Calculations on hexagonal YAgAl (P-62m) with r2SCAN meta-GGA yield a bulk resistivity at room temperature of 33.6 micro-ohm cm. Calculations on orthorhombic HfTi2WN4 (Pmm2) with GGA-PBEsol yield a bulk resistivity at room temperature of 33.5 micro-ohm cm. Calculations on orthorhombic LaZnSi (Pmmm) with r2SCAN meta-GGA yield a bulk resistivity at room temperature of 85.9 micro-ohm cm. Calculations on hexagonal BaPtCu4 (P-6m2) with r2SCAN meta-GGA yield a bulk resistivity at room temperature of 20.5 micro-ohm cm. Calculations on T′-La2CuO4 (under biaxial strain of -2% in the (001) plane) with r2SCAN meta-GGA yield a bulk resistivity at room temperature of 19.4 micro-ohm cm. Calculations on tetragonal Rh2CuAl (P4/mmm) with r2SCAN meta-GGA yield a bulk resistivity at room temperature of 13.9 micro-ohm cm. Calculations on orthorhombic NbMo2Al (Ama2) with GGA-PBEsol yield a bulk resistivity at room temperature of 84.7 micro-ohm cm. Calculations on Zr3PtCu2Al3 (P-62m) with r2SCAN meta-GGA yield a bulk resistivity at room temperature of 47.6 micro-ohm cm.